First-principles data

DD-PBE0 on HSE06 geometries predicts that Co replacing La in hexagonal lanthanum sesquioxide (charge 0, spin 2, about Cs symmetry, nucleus: La with 7 O at 2.37 to 2.83 Å, 3.95 Å from the atom with the most spin, mean of 2 alike) (remark: hardly checked against measurements for such a metal; the isotropic part lacks core polarization) has an isotropic ¹³⁹La hyperfine coupling a of 4.19 MHz and an axial ¹³⁹La hyperfine coupling b (A∥ = a + 2b) of 0.68 MHz.